First-principles data

When the reaction HfCl4 → HfCl3* + Cl* at a full inhibitor layer of 1,3-diisopropylimidazol-2-ylidene (bound by IiPr → C9H15N2* + ½ H2; 1.3 per nm²) on clean W(110) surface (1.48 nm² periodic slab model) is calculated with r²SCAN+rVV10 (remark: not checked against measurements), the transition-state energy referenced to the reactants at infinite separation is -2.34 eV, the reaction barrier from the adsorbed state is 0.03 eV, the change in transition-state energy on inhibition, inhibited minus uninhibited, most favourable site on each surface is 0.68 eV and the adsorbed-product state energy with respect to the isolated reactants is -2.60 eV.

When Hf at the Sn position in rutile SnO2 in P4_2/mnm (defect charge of 0) is calculated with DFT-r2SCAN (remark: such values missed their lab check), the mean initial-state O 1s binding energy shift of 6 atoms at 2.1 Å from the defect centre, relative to the pristine crystal is -0.19 eV, the mean initial-state O 1s binding energy shift of 4 atoms at 3.6 Å from the defect centre, relative to the pristine crystal is -0.01 eV and the mean initial-state O 1s binding energy shift of 2 atoms at 4.7 Å from the defect centre, relative to the pristine crystal is -0.02 eV.

We ran ωB97M-V//ωB97X-D3(BJ) on the gas-phase dissociative ionization e⁻ + Ru(PhEt)(chd) → Ru(chd) + PhEt⁺ + 2 e⁻ (PhEt: ethylbenzene, chd: 1,3-cyclohexadiene) (remark: not checked against measurements) and found that its minimum energy thermochemically required for the reaction at 0 K is 11.73 eV.

We ran LAK on r²SCAN geometries on an O atom (bonded to 3 Zn; 2.93 Å from the defect) at an O vacancy (charge 0; the missing O was bonded to 1 In and 2 Zn; nearest metals Zn at 1.6 Å, In at 1.8 Å, Zn at 2.1 Å, Zn at 3.8 Å and In at 4.0 Å) in amorphous InGaZnO4 of low density (5.24 g/cm³) (remark: such values missed their lab check; a learned potential made the glass) and found that its ¹⁷O C_Q is 4.03 MHz.

When the gas-phase reaction HfF3Cl → HfF3 + Cl is calculated with PBE0-D3(BJ), the length of the Hf-Cl bond to the dissociating ligand before dissociation is 2.324 angstrom, the sum of Wiberg-Mayer bond orders to the leaving ligand is 1.01, the relaxed force constant (1/compliance constant) of the scissile bond is 254 N/m, the Bader charge of the leaving ligand in the reactant is -0.64 e and the ΔE_elec for dissociation into unrelaxed fragments is 530 kJ mol⁻¹.

When a Zn atom (bonded to 3 O and 1 H; to 4 O without the defect; 1.83 Å from the defect) at an O vacancy holding one H (charge +1; as H on metal; the missing O was bonded to 1 In and 3 Zn; nearest metals Zn at 1.9 Å, Zn at 1.9 Å, Zn at 1.9 Å, In at 2.4 Å and Zn at 3.4 Å) in amorphous 1:1:4 indium-gallium-zinc oxide is calculated with HSE06 on r²SCAN geometries (remark: such values missed their lab check; a learned potential made the glass), the ⁶⁷Zn quadrupolar coupling constant C_Q is 26.0 MHz.

When SiH3Br(ads) → SiH3(ads) + Br(ads) on TiSi2(111) (C54 phase, Si termination, Si precoverage 17.6 nm⁻²) (periodic surface cell of 1.36 square nanometres) is calculated with optB88-vdW//rev-vdW-DF2 (remark: the same calculation in rev-vdW-DF2 missed its lab check on clean surfaces' barriers; the layer has a lower arrangement that the search missed; the surface itself rearranges; counts from the reactant's rearranged layer; the search may have missed a lower arrangement of the layer), the apparent activation energy relative to the gas-phase reactant is -0.27 eV.

When a free-standing (011) slab of polar orthorhombic (Pca21) HfO2 with 8 cation layers (polarization along c, 1 Cl⁻ adsorbed on the positive surface and 1 H⁺ on the negative surface per 37 Å² cell) is calculated with r²SCAN+rVV10 (remark: not checked against measurements), the interlayer spacing between cation layers 7 and 8 (numbered from the positively polarized surface) is 1.603 angstrom.

When CaAl4 in I4/mmm (Al-rich by 0.2 at.%) is calculated with RPBE + transition-state theory with r²SCAN vibrations (remark: the same calculation in r2SCAN missed its lab check on diffusion in compounds; a lower path may exist), the Ea(Al, ∥ c, 300 °C) for net transport, non-tracer is 0.91 eV, the log₁₀(Dc / cm² s⁻¹) for net Al transport at 100 °C (non-tracer) is -14.6, the log₁₀(Dc / cm² s⁻¹) for net Al transport at 300 °C (non-tracer) is -10.3 and the log₁₀(Dc / cm² s⁻¹) for net Al transport at 400 °C (non-tracer) is -9.1.

When a free pair of neutral zirconium and silver atoms (lowest state identified, atoms colliding head-on, vs. initial relative kinetic energy) is calculated with scalar-relativistic LDA (remark: not checked against measurements), the minimum internuclear distance at a collision energy of 1 eV is 1.930 angstrom, the minimum internuclear distance at a collision energy of 3 eV is 1.831 angstrom, the minimum internuclear distance at a collision energy of 10 eV is 1.638 angstrom, the minimum internuclear distance at a collision energy of 30 eV is 1.413 angstrom, the minimum internuclear distance at a collision energy of 100 eV is 1.148 angstrom and the minimum internuclear distance at a collision energy of 300 eV is 0.916 angstrom.

We ran r²SCAN-D4/SMD//B3LYP-D4 on neutral Si–Sn bond hydrolysis in Si(OH)3–SnH3 (SiGeSn cluster model) in water (associative mechanism, in pure water, 3 extra water molecules treated explicitly) (remark: this method missed its lab check) and found that its effective activation Gibbs energy at 25 °C (maximum rise above the lowest preceding minimum, reactants included) is 54.3 kJ mol⁻¹ and its log₁₀(k_TST/s⁻¹) per bond (pure H₂O, 25 °C) is 3.3.

We ran transition-state theory on r²SCAN+rVV10 on the reaction Ge2H6 → GeH3* + GeH3* (opening one of the surface's Si-O bonds) on dried amorphous SiO2, with strained, exposed Si and 1.4 free OH per nm² (1.45 nm² cell, gas at 10 Pa) (remark: this method missed its lab check on sticking probabilities; one patch of a glass that a learned potential made; the slab has a lower form; with estimated vibrations) and found that its log₁₀ of the Arrhenius prefactor for the surface reaction starting from the adsorbed state, in s⁻¹, at 250 °C is 11.2 and its log10(k/s⁻¹) from the adsorbed state at 250 °C is -1.3.

We ran ωB97M-V//ωB97X-D3(BJ) on the gas-phase dissociation MoO(NMe2)2⁻ → Mo(NMe2)2⁻ + O (remark: not checked against measurements) and found that its D(0 K) is 6.86 eV.

When CoCp2 adsorbed on Co(0001) is calculated with detailed balance with unit sticking on rev-vdW-DF2 (remark: this method missed its lab check on binding energies), the log10 of the thermal desorption rate constant k_des in s⁻¹ at 200 °C is 3.6, the log10 of the thermal desorption rate constant k_des in s⁻¹ at 300 °C is 5.9 and the log10 of the thermal desorption rate constant k_des in s⁻¹ at 400 °C is 7.6.

When the reaction TaCl5 → TaCl4* + Cl* at a full inhibitor layer of butanethiol (bound by BuSH → C4H9S* + ½ H2; 6.1 per nm²), less one molecule per cell, on clean Cu(111) surface (1.48 nm² supercell, gas pressure 10 Pa) is calculated with transition-state theory on optB88-vdW//r²SCAN+rVV10 (remark: not checked against measurements; the product can fall back, so it assumes a further step that takes 1 s; with estimated vibrations), the log10 of the site-normalised net rate (s⁻¹) at 250 °C, parallel reactions not considered is -15.6, the log10 of the site-normalised net rate (s⁻¹) at 400 °C, parallel reactions not considered is -15.0 and the log10 of the site-normalised net rate (s⁻¹) at 550 °C, parallel reactions not considered is -14.5.

When a free pair of neutral tellurium and lead atoms (most stable electronic state found, E = 0 for the dissociated atoms) is calculated with scalar-relativistic LDA (remark: not checked against measurements), the interaction potential at an internuclear distance of 0.9 Å is 581.3 eV, the interaction potential at an internuclear distance of 1 Å is 367.6 eV and the interaction potential at an internuclear distance of 1.1 Å is 234.0 eV.